Calculated properties

ωB97M-V//r²SCAN+rVV10 with a CCSD(T) cluster correction gives the reaction SiH3CH3(g) → SiH3* + CH3* (dissociative adsorption; SiH3 goes to the Ge atom and CH3 to the Si atom) at the two atoms of one dimer (bare Si and bare Ge) on otherwise H-covered Si(001)-2×1 (2.36 nm² cell) (remark: not checked against measurements) an energy of adsorption before reaction, with negative values for bound states of -0.55 eV and a reaction energy relative to the separated reactants of -2.28 eV.
RPBE//r²SCAN+rVV10 predicts that the etch step (*Si)(*SiH)2SiH + HCl(g) → (*Si)(*SiH)2SiCl + H2(g) (HCl replacing H) on Si(110), with one H on each top Si atom (1.25 nm² cell) (remark: not checked against measurements) has an energy change on adsorption of the intact reactant (negative if bound) of 0.03 eV, a ΔE (separated reactants → separated products) of -0.54 eV and a ΔE_rxn from isolated reactants to adsorbed products (before desorption) of 0.44 eV.
HSE06-D3(BJ)//r²SCAN+rVV10 gives the ligand transfer F* + SiCl4 → Cl* + SiFCl3, which hands Cl to a top Si atom (originally bonded to 3 O and 1 F) on amorphous SiO2 with 4.1 F per nm² (1.45 nm² cell) (remark: not checked against measurements; one patch of a glass that a learned potential made) an energy of adsorption before the reaction step (negative if bound) of -0.66 eV, a ΔE_rxn (separated reactants → separated products) of 0.03 eV, an energy of reaction from the isolated reactants to the adsorbed products, without desorption of -0.17 eV and an energy of the desorbed gaseous product relative to its adsorbed state of 0.20 eV.
HSE06-D3(BJ)//r²SCAN+rVV10 with a ωB97M-V cluster correction predicts that the etch step (*Ge)2GeCl2 + Cl2(g) → (*Ge)GeCl3 + *GeCl (Cl2 breaking the Ge-Ge back bond; once the site has reacted with 1 Cl2) on Ge(100)-(2×1), with one Cl on each dimer atom (1.28 nm² cell) (remark: not checked against measurements; includes the strain of a crowded layer) has an energy of adsorption before the reaction step (negative if bound) of -0.23 eV and a reaction energy from the separated reactants to the product of -2.18 eV.